Simulation summary

perovskite BaTiO3 with 3 Ba replaced by Ca in a supercell of 8 formula units, one quasi-random cell, stress-free, space group Pmm2, pseudocubic axes a ≤ b ≤ c
functional: DFT (LDA)
remark: not checked against measurements; the perovskite cell's tilts and polarity may come from its cation order
mean bond angle at the anions that join octahedra: 171.6 degrees

Ba2ZrO4 in the Ruddlesden-Popper structure, stress-free, space group P42/ncm, the ideal Ruddlesden-Popper cell's axes a ≤ b
functional: DFT (LDA)
remark: not checked against measurements; functionals give different space groups
mean bond angle at the anions that join octahedra: 177.3 degrees

perovskite SrTiO3 with 4 Sr replaced by Ca in a supercell of 8 formula units, one quasi-random cell, stress-free, space group Pmm2, pseudocubic axes a ≤ b ≤ c
functional: DFT-PBEsol
remark: not checked against measurements; the perovskite cell's tilts and polarity may come from its cation order
mean bond angle at the anions that join octahedra: 160.1 degrees

Ba3Ti2O7 in the Ruddlesden-Popper structure, stress-free, space group Fmm2, the ideal Ruddlesden-Popper cell's axes a ≤ b
functional: DFT (LDA)
remark: not checked against measurements
mean bond angle at the anions that join octahedra: 177.6 degrees

perovskite-structured LaErO3, stress-free, space group Pnma, pseudocubic axes a ≤ b ≤ c
functional: r²SCAN+rVV10
remark: not checked against measurements
mean bond angle at the anions that join octahedra: 140.7 degrees
largest deviation of a cell angle from 90°: 1.9 degrees

perovskite-structured CaZrO3, stress-free, space group Pnma, pseudocubic axes a ≤ b ≤ c
functional: DFT-PBEsol
remark: not checked against measurements
mean bond angle at the anions that join octahedra: 144.8 degrees
largest deviation of a cell angle from 90°: 2.0 degrees

perovskite BaZrO3 with 4 Ba replaced by Ca in a supercell of 8 formula units, one quasi-random cell, stress-free, space group Pm, pseudocubic axes a ≤ b ≤ c
functional: r²SCAN+rVV10
remark: not checked against measurements; the perovskite cell's tilts and polarity may come from its cation order
mean bond angle at the anions that join octahedra: 155.5 degrees
largest deviation of a cell angle from 90°: 0.1 degrees

perovskite-structured YAlO3, stress-free, space group Pnma, pseudocubic axes a ≤ b ≤ c
functional: DFT-PBEsol
remark: not checked against measurements
mean bond angle at the anions that join octahedra: 151.4 degrees
largest deviation of a cell angle from 90°: 1.8 degrees

Mg/La co-doped CaTiO3 perovskite (1 Mg replacing Ti and 2 La replacing Ca per 8 f.u.), lowest arrangement found, stress-free, space group P1, pseudocubic axes a ≤ b ≤ c
functional: DFT-PBEsol
remark: not checked against measurements; the perovskite cell's tilts and polarity may come from its cation order
mean bond angle at the anions that join octahedra: 154.2 degrees
largest deviation of a cell angle from 90°: 0.8 degrees

Sr4Zr3O10 in the Ruddlesden-Popper structure, stress-free, space group P21/c, the ideal Ruddlesden-Popper cell's axes a ≤ b
functional: DFT-PBEsol
remark: not checked against measurements; the Ruddlesden-Popper cell can't hold tilts that may lower it
mean bond angle at the anions that join octahedra: 156.2 degrees
largest deviation of a cell angle from 90°: 0.3 degrees

perovskite-structured GdAlO3, stress-free, space group Pnma, pseudocubic axes a ≤ b ≤ c
functional: DFT-PBEsol
remark: not checked against measurements
mean bond angle at the anions that join octahedra: 154.1 degrees
largest deviation of a cell angle from 90°: 1.1 degrees

perovskite SrTiO3 with 2 Sr replaced by Ca in a supercell of 8 formula units, one quasi-random cell, stress-free, space group Pmm2, pseudocubic axes a ≤ b ≤ c
functional: DFT-PBEsol
remark: not checked against measurements; the perovskite cell's tilts and polarity may come from its cation order
mean bond angle at the anions that join octahedra: 164.3 degrees